First-principles data

* gallium monoarsenide (GaAs) (F-43m), 90° Shockley partial dislocation, Burgers vector 1/6⟨112⟩, line along ⟨110⟩, glide plane (111), core structure: glide set, with the double-period reconstruction, dipole array with cores 20 Å apart: r²SCAN (remark: not checked against measurements) shortest Ga-As bond length at the As core 2.39 angstrom, largest Ga–As bond distance at the As core 2.58 angstrom, As-As bond length at the As core 2.51 angstrom